Calculated properties

| compound | space group | functional | remark | formation energy referenced to the Cm phases of BeMg3SeTe3 and BeMg3SeS3 [meV per atom] |
|---|---|---|---|---|
| monoclinic BeMg3SeTe2S | No. 8 | r2SCAN+D3(BJ) | doubtful: it includes the strain energy of another functional's geometry | 88.94 |